According to transition-state theory on rev-vdW-DF2//r2SCAN+rVV10, tricarbonyl(cycloheptatriene)molybdenum adsorbed on a full inhibitor layer of 3-hexyne (bound by hexyne → C6H9* + ½ H2; 3.3 per nm²) on Mo(110) (clean surface) (1.54 nm² cell, gas at 10 Pa) (remark: not checked against measurements; with estimated vibrations) has a log10 of the equilibrium fractional coverage by the intact molecule, ignoring reactions (250 °C) of -9.3. According to r2SCAN ΔSCF on r2SCAN+rVV10 geometries, a C atom (in C4F2; bonded to F and 2 C) of reacted hexafluorobutadiene (split into C4F2 (on N and Ta) and 4 × F (on Ta)) on structurally distorted (100)-oriented cubic TaN with a bare surface (coverage 0.65 per nm²) (remark: its lab check passed, but had no case like this; the thin slab distorts; the surface is metastable, as it has a lower form; the slab is probably too thin, so it may be 0.4 eV off; other products may be lower) has a core-level C 1s binding energy (from the Fermi level, calibrated to one measured line) of 286.10 eV.